DFT results

Within HSE06 + spin-orbit coupling, electrons in the conduction band of hexagonal YBa3B9O18 in P63/m, No. 176 is found to have a thermopower at 900 K for a doping level of 1e+18 cm⁻³ of -544 μV/K, a thermopower at 900 K for a doping level of 1e+19 cm⁻³ of -347 μV/K, a thermopower at 900 K for a doping level of 1e+20 cm⁻³ of -159 μV/K and a thermopower at 900 K for a doping level of 1e+21 cm⁻³ of -29 μV/K.
Within r2SCAN+U and HSE06, monoclinic NiCuP2O7 in C2, No. 5 (remark: signs depend on the cell's orientation) is found to have a piezoelectric polarisation per unit strain, e14 of 1.38 C m⁻², a piezoelectric polarisation per unit strain, e16 of 0.27 C m⁻², a piezoelectric polarisation per unit strain, e21 of 0.26 C m⁻², a piezoelectric polarisation per unit strain, e22 of -0.14 C m⁻², a piezoelectric polarisation per unit strain, e23 of -0.04 C m⁻² and a piezoelectric polarisation per unit strain, e25 of -0.10 C m⁻².
Within r2SCAN+U, orthorhombic AuNiCuO4 in Imma, No. 74 is found to have a Cu-projected mean phonon frequency of 149 1/cm, a Ni-projected mean phonon frequency of 231 1/cm, an Au-projected mean phonon frequency of 176 1/cm and an O-projected mean phonon frequency of 403 1/cm.
Within r²SCAN, Sc3AlO6 in Cmc21 is found to have an averaged Sc self-IFC of 245 N/m, an averaged Al self-IFC of 458 N/m and an averaged O self-IFC of 226 N/m.
monoclinic Nb2O5 in C2, No. 5 was studied in r²SCAN, where its highest frozen-ion linear electro-optic coefficient equals 1.26 pm/V.
Within HSE06 + spin-orbit coupling, Ca2MgBiN in P4/mmm is found to have an intrinsic Seebeck coefficient at 300 K of 23 μV/K, an intrinsic Seebeck coefficient at 600 K of 13 μV/K and an intrinsic Seebeck coefficient at 900 K of 5 μV/K.
Within r²SCAN, rhombohedral BiLuO2 in R-3m, No. 166 (for T = 300 K) is found to have a median free path ℓ of the phonons that carry heat of 16 nm, a median group speed of heat-conducting phonon modes of 2.2 km s⁻¹ and a median τ of heat-carrying phonons of 8.1 ps.
trigonal Mg4Sb2O9 in P-3c1, No. 165 (for T = 300 K) was studied in r²SCAN, where its frequency below which phonons contribute 50% of κL equals 79 1/cm and its frequency below which phonons contribute 90% of κL equals 145 1/cm.
Within HSE06 + spin-orbit coupling, Ba3Hf2S7 in I4/mmm is found to have an intrinsic carrier density at 900 K of 1.3e+16 cm⁻³.
Within r2SCAN+U, cubic FeLuBa2O6 in Fm-3m, No. 225 (for T = 600 K) is found to have a cubic-to-harmonic force ratio in percent at classical thermal displacements of 21, a percentage of the inverse lifetime of heat-carrying phonons due to four-phonon collisions of 10 and a coherence contribution to lattice thermal conductivity in percent of 9.
rhombohedral RuBaF6 in R-3m, No. 166 was studied in r²SCAN (remark: has imaginary modes; without LO-TO splitting), where its highest-frequency Γ mode without LO–TO splitting equals 612 1/cm.
Within r²SCAN, monoclinic Ti6Ba2O11N2 in Cm, No. 8 is found to have a maximum thickness-shear-mode (TSM) coupling coefficient k² of 0.7 %, a largest thin-film piezoelectric coefficient e31,f of 0.51 C m⁻² and a largest energy harvesting figure of merit e31,f²/ε of 0.58 GPa.